According to LDA, FeS (iron(II) sulfide) (P4/nmm, tetragonal) (ε_biax = -0.8% in the (001) plane) has a softest optical mode frequency at q = 0 (negative if unstable) of 257.5 cm-1.
At the PET-OMAD-S (machine-learned potential) level, SnSi7 (Pmm2, orthorhombic) (at the lattice parameters of GeSi7) shows a softest optical mode frequency at q = 0 (negative if unstable) of 59.23 cm-1.
At the PBE+D3(BJ) level, InTe (indium monotelluride) (P6_3/mmc, hexagonal) (uniaxial [11-20] strain of +1.5%, laterally clamped) shows a softest optical mode frequency at q = 0 (negative if unstable) of 16.00 cm-1.
At the PBEsol level, PbAg2O2 (I4_1/amd, tetragonal) shows a softest optical mode frequency at q = 0 (negative if unstable) of -202.8 cm-1.